Simulation summary

Compound & Functional & Remark & Hole barrier [eV] \\
\hline
crystalline V3Zr on amorphous HfSiO4 with 2 O/nm² between them & r2SCAN with HSE06 band edges & a learned potential made the glass; doubtful & 4.632 \\